Relaxed structures from a DFT study of Ge on Ga's site next to Mn on Ga's site in GaN (P63mc)

They can include metastable forms, forms that only their symmetry keeps from distorting, and reference structures, such as a clean host or a free molecule. Many lattices were held, and may come from another functional. Learned potentials proposed many of the starting structures, and made any amorphous part.

A supercell with the defect (76 Ga, 1 Ge, 1 Mn and 78 N atoms, charge +1, net moment 4 μB), relaxed in HSE06:
156
Lattice="11.1438 -2.7574 5.1846 -1.592 -8.2721 10.3692 6.3679 -5.5148 -10.3692" pbc="T T T"
N 7.956 -6.435 -8.415
Ga 6.368 -7.362 -7.766
N 6.371 -7.356 -5.814
N 9.553 -7.352 -5.818
N 12.747 -7.354 -5.823
N 4.784 -4.59 -5.838
Ga 6.368 -9.193 -5.171
Ga 9.551 -9.191 -5.178
Ga 4.78 -6.432 -5.185
Ga 7.961 -6.434 -5.18
Ga 11.146 -6.434 -5.182
N 6.362 -9.194 -3.198
N 9.549 -9.194 -3.222
N 12.738 -9.191 -3.229
N 15.923 -9.193 -3.228
N 4.776 -6.428 -3.23
N 7.957 -6.433 -3.224
N 11.144 -6.435 -3.23
N 3.185 -3.674 -3.236
N 6.369 -3.674 -3.239
Ga 4.761 -10.125 -2.611
Ga 7.966 -10.119 -2.582
Ga 11.146 -10.112 -2.591
Ga 14.324 -10.114 -2.589
Ga 9.551 -7.353 -2.589
Ga 12.731 -7.355 -2.591
Ga 15.902 -7.364 -2.596
Ga 6.362 -7.341 -2.583
Ga 4.775 -4.588 -2.593
Ga 7.96 -4.591 -2.592
N 6.306 -12.842 -0.621
N 4.72 -10.212 -0.634
N 8.003 -10.151 -0.615
N 11.158 -10.113 -0.639
N 14.335 -10.109 -0.637
N 3.188 -7.363 -0.64
N 9.55 -7.354 -0.636
N 12.739 -7.352 -0.639
N 6.35 -7.297 -0.611
N 4.765 -4.574 -0.64
N 7.965 -4.584 -0.639
N 11.145 -4.595 -0.638
N 3.174 -1.822 -0.642
Ge 4.764 -11.955 -0.016
Ga 7.978 -11.96 0.009
Ga 11.142 -11.951 -0.005
Ga 14.326 -11.947 -0.003
Mn 6.41 -9.164 -0.009
Ga 9.574 -9.192 0.003
Ga 12.743 -9.191 0
Ga 4.757 -6.407 0.006
Ga 7.967 -6.417 0.004
Ga 11.146 -6.434 -0.002
Ga 14.329 -6.432 -0.004
Ga 3.176 -3.667 0.001
Ga 6.368 -3.675 -0.001
Ga 1.581 -0.94 0.008
N 4.776 -11.951 1.874
N 3.182 -9.189 1.946
N 6.394 -9.172 1.911
N 9.552 -14.71 1.956
N 7.96 -11.955 1.954
N 11.141 -11.95 1.951
N 14.326 -11.949 1.957
N 9.565 -9.188 1.955
N 12.74 -9.191 1.954
N 1.591 -6.433 1.954
N 4.77 -6.424 1.958
N 7.969 -6.423 1.956
N 11.147 -6.433 1.953
N 3.178 -3.673 1.956
N 6.367 -3.676 1.955
N 9.555 -3.673 1.959
Ga 6.383 -12.88 2.589
Ga 9.558 -12.874 2.595
Ga 12.73 -12.866 2.588
Ga 4.774 -10.091 2.559
Ga 7.987 -10.113 2.582
Ga 11.152 -10.111 2.592
Ga 14.329 -10.107 2.589
Ga 9.557 -7.35 2.593
Ga 12.738 -7.353 2.59
Ga 3.181 -7.346 2.593
Ga 6.373 -7.32 2.582
Ga 1.59 -4.596 2.598
Ga 4.772 -4.586 2.596
Ga 7.96 -4.589 2.592
Ga 11.145 -4.6 2.588
Ga 3.186 -1.841 2.598
Ga 6.367 -1.841 2.591
N 6.361 -12.866 4.532
N 9.547 -12.869 4.545
N 12.721 -12.869 4.543
N 1.595 -10.11 4.543
N 4.786 -10.112 4.506
N 7.959 -10.108 4.532
N 11.144 -10.111 4.546
N 3.185 -7.353 4.546
N 6.369 -7.351 4.534
N 9.551 -7.352 4.546
N 12.737 -7.355 4.545
N 7.963 -4.587 4.547
N 11.143 -4.601 4.545
N 14.374 -15.613 4.566
N 1.59 -4.595 4.557
N 4.776 -4.592 4.55
Ga 12.723 -14.693 5.189
Ga 14.305 -11.951 5.182
Ga 4.778 -11.944 5.181
Ga 7.957 -11.947 5.178
Ga 11.133 -11.945 5.185
Ga 3.189 -9.192 5.172
Ga 6.372 -9.188 5.175
Ga 9.553 -9.19 5.182
Ga 12.735 -9.193 5.184
Ga 1.592 -6.435 5.185
Ga 4.776 -6.432 5.182
Ga 7.961 -6.434 5.183
Ga 11.145 -6.444 5.187
Ga 6.367 -3.676 5.189
Ga 9.556 -3.703 5.195
N 12.738 -14.705 7.135
N 7.958 -11.949 7.131
N 11.143 -11.949 7.138
N 3.189 -9.196 7.127
N 6.367 -9.192 7.127
N 9.55 -9.191 7.137
N 1.588 -6.44 7.148
N 4.776 -6.435 7.136
N 7.959 -6.434 7.137
N 11.143 -6.435 7.141
Ga 9.549 -12.867 7.775
Ga 12.731 -12.865 7.778
Ga 1.596 -10.11 7.769
Ga 4.779 -10.11 7.775
Ga 7.958 -10.111 7.77
Ga 11.143 -10.11 7.774
Ga -0.006 -7.355 7.751
Ga 3.188 -7.361 7.771
Ga 6.367 -7.355 7.774
Ga 9.551 -7.353 7.777
N 4.778 -10.111 9.729
N 7.959 -10.108 9.727
N 11.146 -10.111 9.731
N 3.178 -7.37 9.727
N 6.366 -7.354 9.73
N 9.554 -7.35 9.736
Ga 7.963 -11.944 10.366
Ga 11.145 -11.949 10.365
Ga 3.188 -9.2 10.371
Ga 6.368 -9.191 10.366
Ga 9.552 -9.192 10.352
N 11.144 -11.947 12.327
N 6.371 -9.194 12.329
N 9.551 -9.198 12.313
Ga 7.962 -10.111 12.938
